First-principles data

| formula | system | method | remark | log10 of the reaction probability per collision from the gas (300 °C, if the layer doesn't block it) |
|---|---|---|---|---|
| reaction Ru(MeCp)2* → Ru(cyclo[C(CH2)CHCHCHCH])(MeCp)* + H* on Ru(0001) precovered with 1.3 (MeCp) per nm² | 1.59 nm² surface supercell | harmonic transition-state theory on RPBE//rev-vdW-DF2 | any barrier to entering the layer is left out; may be too fast, as any rise to the separated fragments isn't counted | -18.2 |